According to r2SCAN+rVV10, a free-standing Hf$_{0.5}$Zr$_{0.5}$O$_{2}$ slab (parent phase: tetragonal P42/nmc, orientation: (101), cation layers: 6) (indexed on a 3.6 × 3.6 × 5.2 Å cell, Hf and Zr in alternate planes, with 2 H2O taken up on each face, doped with 2 Gd for Hf and 1 O vacancy per 45 Å² cell, dopants in the outermost cation layer at the face with the higher vacuum level before doping) (remark: not checked against measurements) has a solution energy relative to bixbyite Gd$_{2}$O$_{3}$ and monoclinic HfO$_{2}$ of -0.761 eV per Gd.